Computed values

Compound, Case, Functional, Remark, Ionisation energy [eV]
W2SSe3, sheet, r2SCAN meta-GGA, doubtful, 5.60
SnGeTe2, "freestanding sheet, both in-plane lattice constants changed by +4%", revPBE, doubtful, 4.46
SnSSe, "freestanding sheet, both in-plane lattice constants changed by -1.2%", PBE+D3(BJ), doubtful, 5.81
WSeTe, freestanding sheet, HSEsol, -, 5.23
Hf2SSe3, sheet, r2SCAN+rVV10, -, 6.10
InGe2SbS5, "freestanding sheet, both in-plane lattice constants changed by +1.2%", GGA-PBE, doubtful, 5.68
GeSe, sheet, GGA-PBE, -, 4.52
GeSb2SeTe3, "freestanding sheet, uniaxial strain εxx = -1%, x ∥ shortest lattice vector", GGA-PBEsol, "doubtful: the k-points may have missed a band edge, or a crossing of bands", 4.95
GeTe, freestanding sheet, r2SCAN meta-GGA, -, 4.31
WTe2, "freestanding sheet, uniaxially strained in-plane by +1.6%, normal to a shortest lattice vector, remaining dimensions unchanged", PW91, -, 4.80
GeS, "freestanding sheet, uniaxial strain εxx = +1.5%, x ∥ shortest lattice vector", r2SCAN meta-GGA, -, 5.31
GaSe, sheet, PBE0@PBE, -, 6.61
CuI, freestanding sheet, HSEsol, -, 5.79
BiSbI6, "freestanding sheet, εxx = +2%, other strain components zero, x ∥ shortest lattice vector", GGA-PBE, -, 6.38
Sb4Se3S3, sheet, HSE06@PBE, doubtful, 5.41
GeBi2Te4, "freestanding sheet, both in-plane lattice constants changed by +3%", MS2, doubtful, 4.90